| formula | symmetry | theory | lowest optical phonon at the zone centre (negative if imaginary) [cm⁻¹] |
|---|---|---|---|
| yttrium nickel silicide (YNi4Si) | No. 65 | HSE06 | 102.4 |